- GaMnLa$_{3}$S$_{7}$ in P6$_{3}$: MGGAC (remark: not the ground state) largest spin moment on one atom 4.412 μB
- Ti$_{2}$HfSe$_{6}$ in P$\bar{3}$1c: vdW-DF density of states within about 0.4 eV of the Fermi level 0.328 states/eV per atom
- cubic double perovskite NbAlSr$_{2}$O$_{6}$, Se substitutional on Nb, substituted fraction x = 1/4: HSE06 hybrid DFT computed gap between filled and empty levels 1.041 eV, net spin moment of the cell 1 μB, largest spin moment on one atom 0.182 μB
- Ga$_{6}$P$_{3}$AsSb$_{2}$ in P3m1: r2SCANh computed widest gap near the Fermi level 0.410 eV, computed gap between filled and empty levels 0.410 eV
- (0001) rhombohedral HoOF surface, thickness t = 6.3 Å: r2SCAN meta-GGA electron affinity 3.71 eV
- CaMgIn in P4/nmm, (100) surface, 8.9 Å film: r2SCAN meta-GGA mean distance to the nearest neighbour 3.063 Å, distance between the film's outermost nuclei 6.536 Å, shortest distance between two atoms 2.969 Å
- Ge2C in I-4m2, (100) surface, 3.5 Å film: r2SCAN meta-GGA density of states within about 0.2 eV of the Fermi level 0.315 states/eV per atom
- ZrSc$_{3}$ in C2/m, neutral N at an interstitial site, supercell of 32 atoms: r2SCAN+SOC density of states within about 0.4 eV of the Fermi level 1.411 states/eV per atom
- (110) ordered Mg$_{0.5}$Zn$_{0.5}$Zr$_{2}$ surface in P4/mmm, thickness t = 8.9 Å: r2SCAN meta-GGA work function 3.83 eV
- Ba2IrNiZn6 in R-3m: optB88-vdW computed band gap 0.00 eV
- SnSrF$_{6}$ in R$\bar{3}$, Al substitutional on Sn, substituted fraction x = 1/4: DFT (PBEsol) substitution energy -0.53 eV
- (100) OsThSi$_{3}$ surface in I4mm, thickness t = 8.4 Å: r2SCAN meta-GGA work function 4.11 eV